According to optB88-vdW, Ta8Pt in I4/mmm (remark: doubtful: it includes the strain energy of another functional's geometry) has a formation enthalpy of -0.20 eV/atom.